Computed values

Task: estimate the r2SCAN meta-GGA result for GaY2SbSe (space group R-3m).
Answer: net magnetic moment μ 0.00 μ_B/atom

Task: estimate the r2SCAN+rVV10 result for the (11-20) surface of Cd6Te5S (space group P3m1).
Answer: ionization energy 5.59 eV

Q: What does r2SCAN+rVV10 give for In2Pt2K (space group I4/mmm)?
A: The ρ_calc is 8.34 g/cm3, the energy above the lowest-energy combination of other phases is 171 meV per atom, the E_coh is 4.01 eV per atom and the Fermi-level density of states is 0.24 per eV per atom.

Task: estimate the r2SCAN+rVV10 result for the (331) In6Pt4IrLi5 surface (space group F-43m).
Answer: E_surf 1.06 J m⁻²

Q: What does r2SCAN meta-GGA give for Au11Cu5Pt2Pd2 (space group P4/mmm)?
A: The net magnetic moment μ is 0.00 μ_B/atom.

Task: estimate the HSE06 hybrid DFT result for AgB3O5 (space group P212121).
Answer: net magnetic moment μ 0.00 μ_B/atom

Q: What does HSE06 hybrid DFT give for AlVO4 (aluminum orthovanadate) (space group P3_121)?
A: The computed E_gap is 5.22 eV.

Task: estimate the optB86b-vdW result for LiNbF6 (space group P-31c).
Answer: ρ_calc 3.08 g/cm3 and energy above the lowest-energy combination of other phases 76 meV per atom

Q: What does r2SCAN meta-GGA give for ZrO2 (zirconium oxide) (space group C2/m)?
A: The net magnetic moment μ is 0.00 μ_B/atom.

Q: What does r2SCAN meta-GGA give for Mg13Y7 (space group P4/nmm)?
A: The ρ_calc is 3.03 g/cm3, the energy above the lowest-energy combination of other phases is 33 meV per atom, the E_coh is 2.64 eV per atom and the Fermi-level density of states is 0.60 per eV per atom.

Task: estimate the r2SCAN+rVV10 result for TaCoNiTe2 (space group Pnma).
Answer: bulk modulus 50 GPa

Task: estimate the r2SCAN meta-GGA result for the (0001) surface of Ti2MnCo3 (space group R-3m).
Answer: E_surf 2.46 J m⁻²

Task: estimate the r2SCAN meta-GGA result for SnHfO3 (space group P2_1/c).
Answer: bulk modulus 65 GPa

Task: estimate the r2SCAN meta-GGA result for Y2BiGaO7 (space group Imma).
Answer: average volume per atom 12.6 Å^3/atom

Q: What does r2SCAN meta-GGA give for the (100) Be2CdS3 surface (space group Cmc2_1)?
A: The E_surf is 0.52 J m⁻².

Q: What does r2SCAN meta-GGA give for K2MoO4 (potassium molybdate(VI)) (space group Fd-3m)?
A: The bulk modulus is 45 GPa.

Task: estimate the HSE06 hybrid DFT result for Li2Ba2SrCaSi2N6 (space group C2/c).
Answer: computed lowest direct bandgap 2.77 eV

Task: estimate the r2SCAN meta-GGA result for NaNbO3 (sodium niobium oxide) (space group Fd-3m).
Answer: formation enthalpy -2.62 eV per atom
Measurements on NaNbO3 (rhombic, Pbcm) find a formation enthalpy of -1325 kJ/mol (298 K).

Task: estimate the r2SCANh result for NbTi7Mg31CuN32 (space group P1).
Answer: computed band gap with SOC 1.66 eV and energy above the lowest-energy combination of other phases 60 meV per atom

Task: estimate the r2SCAN meta-GGA result for NaHfW3Si8N16 (space group P-6m2).
Answer: G 56 GPa and Young modulus 142 GPa

Task: estimate the r2SCAN meta-GGA result for In2Ge2S5 (space group Pna2_1).
Answer: bulk modulus 25 GPa

Task: estimate the r2SCAN+rVV10 result for the (301) surface of CdIn2O2Br4 (space group P21/c).
Answer: E_surf 0.35 J m⁻²

Task: estimate the HSE06 hybrid DFT result for HfSnO4 (space group Cmmm).
Answer: average volume per atom 12.3 Å^3/atom

Q: What does r2SCAN meta-GGA give for Sr4As2S (space group I-42d)?
A: The formation enthalpy is -1.66 eV per atom.